Formula	Space group	Theory	Calculated minimum direct energy gap [eV]	Bandgap calculated with spin–orbit coupling (SOC) [eV]
Zr2Rh2BiSb	Pm	r2SCAN meta-GGA	1.21	1.14
triclinic C14H10N2NiO4S4	P-1	HSE06 hybrid DFT	1.85	1.83